Computed values

Within r2SCAN, CrHgO$_{4}$ (Cmcm) is found to have a shear modulus of 7 GPa and a Young's modulus of 21 GPa.
The (310) surface of Y5BeS4 (I4/m) was studied in r2SCAN, where its surface energy equals 0.80 J/m2.
the (10-14) In$_{2}$Mg$_{3}$S$_{6}$ surface (R3) was studied in r2SCAN (remark: perhaps lowered by a distortion), where its surface energy equals 0.65 J/m2.
The (310) surface of KPb4S5 (I4/m) was studied in r2SCAN+rVV10, where its work function equals 4.68 eV.
Within r2SCAN, from the optical spectrum, Ni$_{5}$Co$_{3}$ (P2/m) is found to have a plasma energy of the free electrons of 6.75 eV.
Pd2GaTe (P21/c) was studied in r2SCAN, where its volume equals 19.0 Å³/atom.
tsumoite (BiTe) was studied in r2SCAN+rVV10, where its density equals 8.00 g/cm³, its energy above competing phases equals 3 meV/atom, its cohesive energy equals 2.75 eV/atom and its states at Fermi level equals 0.02 per eV per atom. As measured, it has a density of 8.16 g/cm³ (tsumoite, measured specific gravity).
Within HSE06, AgHf$_{2}$N (Cmcm) is found to have a free path beyond which half of the heat is carried at 300 K by the Boltzmann equation in HSE06 of 25.4 nm and a share of the heat-carrying phonons' scattering that is by four-phonon collisions at 300 K by the Boltzmann equation in HSE06 of 10.4 %.